monoclinic ZrO2 (P21/c), Ir on Zr's site, charge +2, spin 3/2, about C1 symmetry, nucleus: Ir with 6 O at 1.87 to 2.01 Å, part of the defect and with the most spin
functional: PBEsol on HSE06 geometries
remark: transition-metal guests' couplings missed their lab check; much of the isotropic part may be the PAW potential's error; the PAW potential made test molecules' isotropic parts too large; the orbital term is left out, and may be large; the isotropic part lacks core polarization
isotropic hyperfine constant a_iso of iridium-193: -43.6 MHz

the aqueous oxidation of the Si-Ge bond of Si(OH)3-Ge(GeH3)3 (a cluster model of SiGe) by peracetic acid, 3 further explicit waters, etchant at 1 mol/L, multistep oxidation
functional: ωB97M-V/SMD//B3LYP-D4
remark: this method missed its lab check; ωB97M-V's barriers for Ge and SiGe are far above those from measured etch rates
ΔE‡_elec(gas) contribution to ΔG‡ (25 °C): -2.4 kJ mol⁻¹
solvation contribution to the Gibbs free energy of activation (implicit solvent, 25 °C): 4.7 kJ mol⁻¹
ΔZPVE term in ΔG‡ (25 °C): 7.0 kJ mol⁻¹
thermal enthalpy term in the activation free energy at 25 °C: -1.5 kJ mol⁻¹
entropic barrier −TΔS‡ at 25 °C: 60.5 kJ mol⁻¹

gaseous Hf(GeH3)Cl3, name: trichloro(germyl)hafnium
functional: binary-encounter-Bethe (BEB) theory on G0W0 levels//ωB97X-D3(BJ)
remark: not checked against measurements
peak electron-impact total ionization cross section (TICS): 19.0 Å²
energy of the electron-impact ionisation cross-section maximum: 65 eV

initially bare Si(111), with adatoms and rest atoms (2×2), after adsorbing 11.7 Cl per nm², reaction 1/2 Cl2(g) → Cl(surface), 1.53 nm² cell
functional: HSE06//r2SCAN+rVV10
remark: r2SCAN+rVV10 missed its lab check on metals; a rebuilt layer, which a real surface needn't reach
ΔEr averaged over coverage from 0 to this value: -2.18 eV
mean differential reaction energy over the coverage step from 10.4 per nm² to this coverage: -1.06 eV

reaction SiH3Cl* → SiH2Cl* + H* on Ni/Si-terminated NiSi(111) precovered with 1.9 (Cp) per nm², 1.54 nm² cell
functional: RPBE//rev-vdW-DF2
remark: not checked against measurements; an adsorbed state may be short-lived
reaction energy at infinite separation of the adsorbed species: -1.38 eV

reaction Al(N(CH3)2)3* → Al(N(CH3)2)2* + N(CH3)2* on Al-terminated θ-CuAl2(001) precovered with 2.2 dmap per nm², 1.83 nm² cell, dmap: 1-dimethylamino-2-propoxide
functional: harmonic transition-state theory on optB88-vdW//rev-vdW-DF2
remark: the same calculation in rev-vdW-DF2 missed its lab check on clean surfaces' barriers; the surface itself rearranges; the layer rearranges into a higher form than its reference, and a lower one may exist; any barrier to entering the layer is left out; may be too fast, as any rise to the separated fragments isn't counted
log10 of the reactive uptake coefficient at 300 °C, excluding site blocking by the layer: -4.4

hafnon (HfSiO4), defect pair of an yttrium-for-hafnium substitution and a boron-for-silicon substitution (Y_Hf–B_Si), charge -1, spin 1/2, about Cs symmetry, nucleus: O with 1 B at 1.49 Å and 2 Hf at 2.21 to 2.45 Å, 2.04 Å from the atom with the most spin
functional: PBEsol on HSE06 geometries
isotropic hyperfine parameter a for ¹⁷O: -43.8 MHz
¹⁷O anisotropic hfi parameter (A∥ − a)/2: -68.7 MHz
∫(ρ↑ − ρ↓) dV over the atom's Voronoi cell: 0.436 electrons

V_O + H near the interface of a-La2O3 on a-SiO2, 0.3 Å into the amorphous SiO2 from interface 1
functional: TASK
remark: one site in one model; includes a wider rearrangement of the stack; its depth differs with its charge; the same calculation in HSE06 missed its lab check
+1/-1 trap level above the valence band edge of amorphous La2O3: 3.90 eV

the reaction CH3CH2I* → CH3CHI* + H* on Ru(0001) precovered with 4.9 I per nm², 1.02 nm² cell
functional: harmonic transition-state theory on optB88-vdW//rev-vdW-DF2
remark: the same calculation in rev-vdW-DF2 missed its lab check on clean surfaces' barriers
log10 of the forward rate constant in s⁻¹ at 200 °C: 1.7
log10 of the forward rate constant in s⁻¹ at 300 °C: 3.6
log10 of the forward rate constant in s⁻¹ at 400 °C: 4.9
log10 of the reverse rate constant in s⁻¹ at 300 °C, per site at unit coverages: 6.9

low-cristobalite SiO2(101) (single-silanol coverage: 4.9 nm⁻²), band of the Mo-O stretch of O bonded to Mo (one mode per cell) at the reacting site after the step O-MoOCl3* + NH3 → O-MoOCl2(NH2)* + HCl (earlier: MoOCl4 binds at O-H and loses Cl as HCl), 1.6 nm² cell
functional: DFT-PBEsol
remark: not checked against measurements; the product may have lower forms
infrared band strength per cell for out-of-plane polarisation: 0.0 km/mol

short-circuited Ru(0001)/ZrO2(111)/Ru(0001) capacitor with a polar Pca2_1 film, 6 cation planes thick, hcp Ru strained to fit the film, abrupt single-domain model, polarization counted from cubic fluorite, with 1/2 O removed and 1/2 N added for each outermost cation at its top interface, polarized away from the top interface
functional: TASK on r2SCAN+rVV10 geometries
remark: not checked against measurements
electric field across the film thickness (negative when opposing the polarisation): 2.5 MV/cm

gaseous FeCl2(CO), name: carbonyldichloroiron
functional: G0W0@ωB97X-D3(BJ)//ωB97X-D3(BJ)
remark: not checked against measurements
electron binding energy of occupied level 1, numbered downward from the highest with degenerate levels taken together: 9.9 eV
electron binding energy of occupied level 2, numbered downward from the highest with degenerate levels taken together: 10.8 eV
electron binding energy of occupied level 3, numbered downward from the highest with degenerate levels taken together: 11.0 eV
electron binding energy of occupied level 4, numbered downward from the highest with degenerate levels taken together: 11.4 eV
electron binding energy of occupied level 5, numbered downward from the highest with degenerate levels taken together: 11.4 eV
electron binding energy of occupied level 6, numbered downward from the highest with degenerate levels taken together: 11.6 eV

H-covered diamond(110), reaction NH2(g) + H* → NH3(g) (abstraction by a radical) at a surface C atom, 1.07 nm² cell
functional: r2SCAN+rVV10
ZPE contribution to the surface reaction barrier Ea, referenced to the adsorbed reactant: -0.08 eV
ZPE correction to the apparent activation barrier, measured from the separated reactants: -0.03 eV
ΔZPE_ads before reaction: 0.04 eV
ZPE correction to the reaction energy, separated reactants → separated products: 0.06 eV

Zn on Hf's site near the interface of amorphous HfO2 on amorphous InGaZnO4, 1.3 Å into the amorphous HfO2 from interface 2, at a site bonded to 6 O
functional: DFT-HSE06
remark: one site in one model; a metastable level; includes a wider rearrangement of the stack; involves a charge at which the stack's own anions bond to each other; this method missed its lab check
+1/0 trap level above the valence band edge of amorphous HfO2: 1.03 eV
CTL (+1/0) depth below the a-HfO2 CBM: 4.53 eV
0/-1 trap level above the valence band edge of amorphous InGaZnO4: 2.39 eV
CTL (0/-1) depth below the a-InGaZnO4 CBM: 0.24 eV
0/-1 trap level above the valence band edge of amorphous HfO2: 1.89 eV
CTL (0/-1) depth below the a-HfO2 CBM: 3.66 eV

HfZrO4 (Pc), defect pair of a scandium-for-hafnium substitution and a scandium-for-hafnium substitution (Sc_Hf–Sc_Hf), polar orthorhombic phase, Hf and Zr in alternate (001) planes, charge -1, spin 1/2, about C1 symmetry, nucleus: Hf with 7 O at 2.03 to 2.28 Å, 4.67 Å from the atom with the most spin
functional: PBEsol on HSE06 geometries
remark: this charge is never the stable one; the isotropic part lacks core polarization
isotropic hyperfine coupling constant of ¹⁷⁷Hf: 3.82 MHz
¹⁷⁷Hf anisotropic hyperfine parameter b (A∥ = a + 2b): 1.60 MHz

decomposition of Co(CH2CHCH2)(CO)3* to Co(CH2CHCH)(CO)3* + H* over Co/Si-terminated CoSi(100) in the presence of preadsorbed atomic chlorine (6.4 atoms/nm²), 1.56 nm² cell
functional: rev-vdW-DF2
remark: this method missed its lab check on clean surfaces' barriers; the barrier may be too high, as the path starts above the reactants' lowest state; the surface itself rearranges; the layer rearranges into a higher form than its reference, and a lower one may exist
difference in gas-referenced transition-state energy between the covered and clean surfaces (covered − clean): 1.58 eV

tetragonal SrTiO3 (I4/mcm), molybdenum-for-titanium substitution (Mo_Ti), charge +1, spin 1/2, about C1 symmetry, nucleus: O with 1 Mo at 1.96 Å, 1 Ti at 1.99 Å and 2 Sr at 2.70 to 2.72 Å, 1.96 Å from the atom with the most spin
functional: PBEsol on HSE06 geometries
remark: some of the distortion may be the host's own
isotropic hyperfine parameter a for ¹⁷O: 1.62 MHz
¹⁷O anisotropic hfi parameter (A∥ − a)/2: -6.08 MHz
¹⁷O NQCC: -1.31 MHz
∫(ρ↑ − ρ↓) dV over the atom's Voronoi cell: 0.048 electrons

a-InGaZnO4 with interstitial O, at a site where it rests at charge 0 as a peroxide ion, with O bonded to Ga at 1.95 Å, Ga at 2.16 Å, and O bonded to Zn at 1.99 Å, Ga at 2.03 Å, Fermi level at the conduction band minimum, against ½O2
functional: DD-PBE0
remark: a learned potential made the glass; not checked against measurements, and a related check on crystals missed; one site in one model; includes a lasting rearrangement of the glass
formation energy at charge -2: -1.60 eV

ScAl (Pm-3m), Va_Al migration, self-diffusion
functional: DFT-r2SCAN
defect-induced volume change upon relaxation, lowest-energy state: -3.4 Å3
saddle-point relaxation volume: 8.5 Å3

unsupported (111) nanosheet comprising 5 cationic layers of orthorhombic Pca21-HfO2, polar axis c, 1×2 cell, with 3 × (OH⁻ added on the positive face and H⁺ added on the negative face) per 90 Å² cell
functional: one-shot HSE06 on r2SCAN+rVV10 orbitals and geometries
remark: not checked against measurements; sensitive to the arrangement of H; the k-mesh can miss a band edge
χ (P⁺ surface): 1.95 eV

amorphous In-Ga-Zn oxide (In:Ga:Zn = 1:4:1), In atom (neighbours O at 2.04, 2.09, 2.18, 2.19 and 2.33 Å; nearest metal Zn at 3.15 Å; 2.38 Å from the defect) at an O vacancy (charge +2; the missing O was bonded to 1 In, 1 Ga and 1 Zn; nearest metals Zn at 2.2 Å, In at 2.4 Å, Ga at 2.7 Å, Ga at 3.2 Å and Ga at 3.8 Å)
functional: LAK ΔSCF on r2SCAN geometries
remark: not checked against measurements; a learned potential made the glass; without the cell's charged background, about 0.2 eV higher per unit of positive charge
In 3d BE shift vs. mean In BE of the defect-free film: 0.72 eV

Mo3Si (Pm-3n), interstitial nitrogen atom (N_i), most stable site, N next to 1 Si and 2 Mo, N taken from NH3 with release of H2
functional: r2SCAN+rVV10 on rescaled r2SCAN geometries
remark: not checked against measurements
energy of solution ΔE_sol (ZPE not included): 3.26 eV
ΔE_sol (with r2SCAN ZPE correction): 2.85 eV

rutile GeO2, molybdenum-for-germanium substitution (Mo_Ge), charge +1, spin 1/2, about D2h symmetry, nucleus: Ge with 6 O at 1.85 to 1.92 Å, 2.94 Å from the atom with the most spin, mean of 2 alike
functional: DFT-HSE06
remark: the sign means little, as η is near 1
nuclear quadrupole coupling constant CQ of ⁷³Ge: -17.3 MHz
electric field gradient asymmetry parameter: 0.96

OH* dissociation step to H* + O* on RhAl(110), Al/Rh termination, 8.9 O per nm² precoverage, 1.01 nm² cell
functional: RPBE//rev-vdW-DF2
remark: the surface itself rearranges; the layer rearranges into a higher form than its reference, and a lower one may exist; the barrier may be too high, as the path starts above the reactants' lowest state; may include a further rebuilding of the surface
activation energy of the reverse reaction from the separately adsorbed products: 1.04 eV

gaseous PH(CF3), name: hydrido(trifluoromethyl)phosphorus
functional: binary-encounter-Bethe (BEB) theory on G0W0 levels//ωB97X-D3(BJ)
remark: not checked against measurements
energy of the electron-impact ionisation cross-section maximum: 95 eV

ClF3/β-Si3N4(0001) with 6.0 OH and 6.0 NH per nm², coverage 0.67 per nm², reacted: split into F2Cl (unbound) and F (unbound), 1 Cl-F bond opened
functional: RPBE-D3//r2SCAN+rVV10
remark: not checked against measurements; the surface is metastable, as it has a lower form; other products may be lower
ΔE_ads, reactive, from the gas phase (exothermic < 0): -1.23 eV

Si nitride Si-N scission by HF (Si(OH)3-NH2 cluster, aqueous phase), 6 further explicit waters, etchant at 1 mol/L, associative path
functional: ωB97M-V/SMD//B3LYP-D4
remark: this method missed its lab check; ωB97M-V's Si-N barriers are far below those from measured etch rates
maximum Gibbs energy rise from the reactants or any minimum to a later transition state at 25 °C: 29.6 kJ mol⁻¹
log₁₀(k_TST/s⁻¹) per bond (25 °C, [etchant] = 1 M): 7.6
base-10 logarithm of the second-order rate constant per bond in L/(mol·s) from the Eyring equation at 25 °C and infinite dilution: 9.7

hydroxylated rutile SnO2(110), with 4.7 terminal OH and 4.7 bridging OH per nm², etch step *Sn + *OH + HCl(g) + H2O(g) → *Sn-Cl + H2O(g) + H2O(g) (HCl turning OH into H2O, with H2O as the proton's relay), 1.29 nm² cell
functional: RPBE//r2SCAN+rVV10
remark: not checked against measurements; sensitive to the slab's thickness
co-adsorption energy of the two reactant molecules (negative if bound): -0.33 eV
energy of the separated products relative to the separated reactants: -0.29 eV
energy of the adsorbed products relative to the separated reactants: -0.51 eV
E(both gaseous products desorbed) − E(both adsorbed): 0.22 eV

indium zinc oxide (amorphous, 1 In per 5 Zn), Zn atom (bonded to 5 O; to 4 O without the defect; 2.28 Å from the defect) at interstitial H (charge -1; as a hydroxyl; nearest metals Zn at 2.3 Å, Zn at 2.5 Å, Zn at 2.5 Å, Zn at 2.5 Å and In at 2.8 Å)
functional: LAK on r2SCAN geometries
remark: such values missed their lab check; a learned potential made the glass; it may ionize in a larger cell; metals trap two of the electrons, and in HSE06 such forms are almost never as stable as charge +1; includes a lasting rearrangement of the glass
⁶⁷Zn quadrupole coupling C_Q (eQV_zz/h): -19.1 MHz

reaction CH3C(O)CHC(CH2)O* + O* → CH2C(O)CHC(CH2)O* + OH* on the Rh(100) surface
functional: harmonic transition-state theory on rev-vdW-DF2
remark: this method missed its lab check on barriers; a lower path, on which other bonds change too, may exist
log10 of the forward rate constant in site⁻¹ s⁻¹ at 200 °C and unit coverages: 4.4
log10 of the forward rate constant in site⁻¹ s⁻¹ at 300 °C and unit coverages: 5.9
log10 of the forward rate constant in site⁻¹ s⁻¹ at 400 °C and unit coverages: 6.9
log10 of the reverse rate constant in s⁻¹ at 300 °C, per site at unit coverages: 2.3

CaF2 (111), reaction Ca* + 2 F* + 2 SiI4(g) → Ca vacancy + CaI2(g) + 2 SiFI3(g) at a top Ca atom (originally bonded to 7 F), 1.52 nm² cell
functional: rev-vdW-DF2//r2SCAN+rVV10
remark: r2SCAN+rVV10 missed its lab check on which materials etch
overall ΔE per removed atom: 4.61 eV

amorphous Ga-Zn oxide (Ga:Zn = 1:2), O atom (bonded to 1 Ga and 3 Zn; 3.18 Å from the defect) at an O vacancy (charge 0; the missing O was bonded to 1 Ga and 2 Zn; nearest metals Ga at 1.5 Å, Zn at 1.5 Å, Zn at 2.1 Å, Ga at 3.2 Å and Zn at 3.4 Å)
functional: DFT-r2SCAN
remark: not checked against measurements; a learned potential made the glass; with the core hole its sign may differ
O 1s XPS binding energy shift (initial-state approximation) referenced to the mean of all O sites in the defect-free film: 0.32 eV
O 1s binding energy shift in the initial-state approximation, relative to the same atom without the defect: -0.04 eV